{"formula": "α-cristobalite SiO2(101) with 4.9 single silanols per nm²", "case": "N atom (in C6H19GaN3; bonded to 2 C and Ga) of reacted Ga(NMe2)3 (turned into C6H19GaN3 (with H from the slab, on O)), coverage 0.61 per nm²", "xc": "r²SCAN ΔSCF on r²SCAN+rVV10 geometries", "remark": "not checked against measurements; other products may be lower", "core-level N 1s binding-energy shift (relative to N bonded to 2 C and Ga in gaseous Ga(NMe2)3) [eV]": 0.00, "initial-state part of the N 1s shift (relative to N bonded to 2 C and Ga in gaseous Ga(NMe2)3) [eV]": 0.47, "final-state (screening) part of the N 1s shift (relative to N bonded to 2 C and Ga in gaseous Ga(NMe2)3) [eV]": -0.47}
{"formula": "β-Si3N4", "sg": "P63/m", "case": "P on N's site, charge +2, on the N site with 3 Si at 1.73 Å, atom: N with 1 P at 1.85 Å and 3 Si at 1.92 Å, 1.8 Å from the defect", "xc": "r²SCAN ΔSCF", "remark": "such values missed their lab check", "N 1s core-level shift relative to the same site in the perfect crystal [eV]": 3.23, "N 1s core-level shift with respect to the site-averaged pristine bulk value [eV]": 2.93, "initial-state contribution to the N 1s core-level shift relative to the same site in the perfect crystal [eV]": 3.87, "screening contribution to the N 1s binding-energy shift with respect to the corresponding site in the pristine crystal [eV]": -0.64}
{"formula": "am-HfO2 with a surface OH concentration of 6.7 per nm²", "case": "N atom (bonded to 3 H, and to Hf of the surface) of intact adsorbed NH3, coverage 0.84 × 10¹⁴ cm⁻²", "xc": "r²SCAN ΔSCF on r²SCAN+rVV10 geometries", "remark": "not checked against measurements; one small patch, and a learned potential made the glass", "N 1s BE shift from N with 3 bonded H neighbors in NH3 vapor [eV]": -0.34, "N 1s CLS in the initial-state approximation, relative to N bonded to 3 H in an isolated NH3 molecule [eV]": 1.45, "final-state relaxation contribution to the N 1s chemical shift from nitrogen bonded to 3 hydrogen atoms in the free NH3 molecule [eV]": -1.79}